Computed values

Q: What does r2SCAN+SOC give for the (100) facet of Bi2 Mg1 Sr2 (Cmc21, no. 36) (7.3 Å film) (remark: doubtful: it includes the strain energy of another functional's geometry)?
A: The E_surf is 0.74 J/m^2.

Task: estimate the DFT (PBEsol) result for Cs2 Fe4 P3 Sb1 (Amm2, no. 38).
Answer: enthalpy of formation -0.41 eV per atom

Q: What does DFT (r2SCAN) give for the (11-20) facet of Al1 H1 P1 Rb1 (P63mc, no. 186) (5.9 Å film)?
A: The ionization potential is 3.64 eV.

Q: What does DFT (r2SCAN) give for the (10-11) facet of strontium oxide (SrO) (P63/mmc, no. 194) (9.0 Å film)?
A: The E_surf is 1.05 J/m^2.

Task: estimate the r2SCAN+rVV10 result for Nb2AlC MAX phase (P63/mmc).
Answer: density of states within about 0.4 eV of the Fermi energy 0.352 states/eV per atom

Q: What does DFT (r2SCAN) give for As1 Ca1 K1 (P4/nmm, no. 129)?
A: The calculated band gap is 1.90 eV.

Task: estimate the DFT (PBEsol) result for the (110) facet of Hf1 Mg1 Zn2 (Fm-3m, no. 225) (6.9 Å film).
Answer: E_surf 1.43 J/m^2

Task: estimate the SevenNet-l3i5 (machine-learned potential) result for Ge1 Rh2 Zn1 (P4/mmm, no. 123).
Answer: C11 148.9 GPa, C12 180.2 GPa, C13 165.2 GPa, C33 249.4 GPa and C44 -0.69 GPa

Task: estimate the r2SCAN+SOC result for the (11-20) facet of Ba1 Ge1 Pt1 Sr1 (R3m, no. 160) (8.8 Å film).
Answer: density of states within about 0.2 eV of the Fermi energy 0.899 states/eV per atom

Q: What does r2SCAN+rVV10 give for the (100) facet of Cr1 F8 Mn2 Sr1 (Cmmm, no. 65) (10.5 Å film) (remark: not the ground state)?
A: The largest single-site spin moment (m_max) is 4.448 Bohr magnetons.

Task: estimate the DFT (PBEsol) result for Co1 Ru3 Si4 Zr4 (P-1, no. 2) (remark: doubtful: it relaxed to a cell whose proportions differ from the given one's by over 8%).
Answer: mean atomic volume 15.5 Å^3/atom

Task: estimate the DFT (r2SCAN) result for Co1 Mo1 Nb2 (Fm-3m, no. 225).
Answer: mean atomic volume 15.7 Å^3/atom

Task: estimate the DFT (PBEsol) result for the (110) facet of Hf2 Si2 Ta1 Zr1 (Fmm2, no. 42) (6.7 Å film).
Answer: density of states within about 0.2 eV of the Fermi energy 0.883 states/eV per atom

Task: estimate the DFT (r2SCAN) result for the (11-20) facet of Co3 Pt1 Rh1 (R3m, no. 160) (3.9 Å film).
Answer: net magnetic moment μ 1.55 μ_B/atom

Q: What does DFT (r2SCAN) give for a (10-10) film of Mg2Co3Ga (about 8 Å thick (on the ordered crystal's own axes))?
A: The net magnetic moment μ is 0.77 μ_B/atom.

Task: estimate the DFT (r2SCAN) result for GaAl5N4P2 (P3m1).
Answer: lattice parameter a 3.342 Å and lattice parameter c 16.52 Å

Q: What does SevenNet-l3i5 (machine-learned potential) give for Ba4 Ge1 I2 Te1 (P2/m, no. 10)?
A: The enthalpy of formation is -1.43 eV per atom.

Task: estimate the DFT (PBEsol) result for the (010) facet of Au1 Ba1 Sb1 Te3 (P21/m, no. 11) (6.7 Å film).
Answer: electron affinity 3.69 eV

Task: estimate the DFT (r2SCAN) result for O4 Pd1 Sr2 (Pbam, no. 55).
Answer: mean atomic volume 14.2 Å^3/atom

Q: What does PBEsol+D3(BJ) give for Mg1 S2 Te2 Zn3 (Pm, no. 6)?
A: The hole effective mass (harmonic mean over directions) is 0.293 mₑ.

Task: estimate the r2SCAN+D3(BJ) result for C_Se in wurtzite cadmium selenide (P63mc, no. 186) (1 in 18).
Answer: net μ_spin per cell 2 Bohr magnetons and largest single-site spin moment (m_max) 0.967 Bohr magnetons

Task: estimate the DFT (r2SCAN) result for the (11-20) surface of Li2BaCaP2 (P-3m1) (8.8 Å film).
Answer: E_surf 0.73 J/m^2

Task: estimate the DFT (r2SCAN) result for MgAg5Ga6 (C2/m).
Answer: density of states within about 0.4 eV of the Fermi energy 0.306 states/eV per atom

Q: What does DFT (r2SCAN) give for Al_Si in ordered FeGe0.5Si0.5 (P4/mmm, no. 123) (1 in 8)?
A: The substitutional energy is -0.46 eV.

Task: estimate the hybrid DFT (HSE06) result for Cu_Cd (site 3 of 4) in Cd4 Se3 Te3 Zn2 (P3m1, no. 156) (1 in 12).
Answer: calculated largest Eg near the Fermi energy 1.001 eV and calculated occupied-unoccupied gap 0.000 eV

Q: What does DFT (PBEsol) give for P substituting for S (next to 2 Nb and 1 W) in a sheet of NbWS2Te2 (1 in 12) (remark: doubtful: the cells may differ in a second way, such as a distortion that only some of them made, so their differences needn't come from the stated change)?
A: The substitutional energy is 1.65 eV.

Q: What does DFT (r2SCAN) give for N_C in tetragonal yttrium dicarbide (I4/mmm, no. 139) (1 in 16)?
A: The density of states within about 0.4 eV of the Fermi energy is 0.242 states/eV per atom.

Q: What does WC give for the (0001) facet of ordered W0.6Mo0.4 (R-3m, no. 166) (13.6 Å film)?
A: The density of states within about 0.2 eV of the Fermi energy is 0.629 states/eV per atom.

Task: estimate the DFT (PBEsol) result for Cu_Ru in Al4 Ni2 Rh1 Ru1 (P4/mmm, no. 123) (1 in 4).
Answer: density of states within about 0.4 eV of the Fermi energy 0.436 states/eV per atom

Q: What does DFT (r2SCAN) give for La1 Mn4 Se8 (R-3m, no. 166)?
A: The density of states within about 0.4 eV of the Fermi energy is 0.410 states/eV per atom, the spin polarisation in the vicinity of the Fermi level is 99.00 % and the largest single-site spin moment (m_max) is 4.366 Bohr magnetons.

Q: What does DFT (r2SCAN) give for Au_Ag in Ag1 Cu6 (I4/mmm, no. 139) (1 in 5)?
A: The substitutional energy is -0.35 eV.

Q: What does HISS give for the (001) facet of alpha-silver metavanadate (C2/c, no. 15) (7.9 Å film)?
A: The ionization potential is 8.17 eV.